{"compound": "CsCl-type ZrRu", "method": "PBE", "remark": "without LO-TO splitting", "maximum zone-center phonon frequency (no LO-TO splitting) [cm⁻¹]": 182}
{"compound": "niobium mononitride (NbN)", "space_group": "P6₃mc", "method": "revTPSS", "electronic density of states near the Fermi level (within about 0.2 eV) [states/eV per atom]": 0.281, "mean magnitude of the group velocity on the Fermi surface [10⁵ m/s]": 3.195}